{"compound": "SiH2I2/Si-terminated CoSi2(111) with an Co precoverage of 5.4 nm⁻²", "system": "periodic surface cell of 1.12 square nanometres", "method": "rev-vdW-DF2", "remark": "an adsorbed state may be short-lived; it may split as it lands", "Bader net charge Q_ads [e]": -0.09, "adsorption-induced work function change [eV]": -0.09, "largest harmonic frequency of the adsorbed species [cm-1]": 2101}
{"compound": "W(CO)6 on clean β-Si3N4(0001)", "system": "0.67 intact molecules per nm²", "method": "r2SCAN+rVV10", "remark": "the surface is metastable, as it has a lower form", "sum of the net atomic Bader charges over the adsorbate [e]": -1.48, "vacuum level shift ΔE_vac due to adsorption [eV]": 1.10}
{"compound": "C2H2 adsorbed on Si(111)-(1×1)-H with monolayer H termination of the top Si atoms", "system": "0.87 intact molecules per nm²", "method": "r2SCAN+rVV10", "remark": "some Bader basins are ill defined", "sum of the net atomic Bader charges over the adsorbate [e]": 0.00}
{"compound": "Ru(acac)2(CO)2 adsorbed on Ru(0001) precovered with 5.0 O per nm²", "system": "1.59 nm² cell, acac: acetylacetonate", "method": "rev-vdW-DF2", "Bader net charge Q_ads [e]": -0.64, "adsorption-induced work function change [eV]": -1.33, "largest harmonic frequency of the adsorbed species [cm-1]": 3115}